{"formula": "MgHg₄S₄Se", "sg": "Imm2", "xc": "HSE06", "computed minimum vertical band gap [eV]": 0.792}
{"formula": "Sn2PtS6", "sg": "C2/m", "xc": "vdW-DF-cx", "computed minimum vertical band gap [eV]": 1.594}
{"formula": "CuCN", "sg": "P6mm", "case": "under biaxial strain of -1.2% in the (112̄0) plane", "xc": "SCAN+rVV10", "computed minimum vertical band gap [eV]": 1.427}
{"formula": "LiNbO3-type MgTiO3", "sg": "R3c", "case": "+2% biaxial strain in the (0001) plane, other dimensions held", "xc": "DD-RSH-CAM", "computed minimum vertical band gap [eV]": 6.796, "lab value": "unstrained MgTiO3 (geikielite, R-3): band gap 3.7 eV"}